First-principles data

With PBE, we obtain for SnWO5 [Pm, no. 6] an average distance from the Sn site to its 5 nearest neighbors of 2.060 Å.